r2SCAN run on TiCoNi2Al2 [Cmmm] finished: formation energy from the elements = -0.56 eV atom⁻¹
HSE06 run on Mg4TeS3 [Amm2] finished: formation energy from the elements = -1.36 eV atom⁻¹